Computed values

| crystal | case | theory | theoretical bandgap [eV] | expt. |
|---|---|---|---|---|
| paratellurite (TeO$_{2}$) | at the r²SCAN equilibrium geometry | mTASK | 4.17 | optical gap = 3.75 eV (α) |